Task: estimate the DD-RSH-CAM result for Mo at the Al position (Mo(Al)) in rhombohedral perovskite LaAlO3.
Answer: nearest-neighbor Mo-O distance (charge state 0) 2.04 Å, off-center displacement of Mo (charge state 0) 0.00 Å, nearest-neighbor Mo-O distance (charge state -1) 2.08 Å and off-center displacement of Mo (charge state -1) 0.00 Å